Within SG4, Mg$_{9}$InSn$_{2}$ (space group P4/mmm) (in the Mg$_{9}$InGa$_{2}$ lattice) is found to have a density of states within about 0.4 eV of the Fermi level of 0.372 states/eV per atom. Within LDA, Ca$_{2}$CdCuGa$_{6}$ (space group C222) is found to have a density of states within about 0.4 eV of the Fermi level of 0.293 states/eV per atom.